crystal & space group & system & method & remark & highest optical phonon frequency at Γ [cm⁻¹] \\
\hline
HfRhCo4 & F-43m & on the lattice of NbRhCo4 & DFT (r2SCAN) & without LO-TO splitting & 330 \\